1. cubic ordered In1.5Ga0.5O3 (Ia-3, No. 206), non-spin-polarized: r2SCAN heat of formation -1.87 eV per atom
2. orthorhombic Sn2Ga2Se5 (Pna21, No. 33): HSE06 calculated bandgap energy 1.96 eV